r2SCAN+rVV10 gives a C atom (bonded to O and Co) of intact adsorbed CoCp(CO)2 on clean monoclinic ZrO2(-111) surface (adsorption density 0.75 nm⁻²) a bonded C–O distance of 1.19 Å, a bonded C–Co distance of 1.66 Å and a height relative to the topmost heavy atom of the surface before adsorption of 1.3 Å.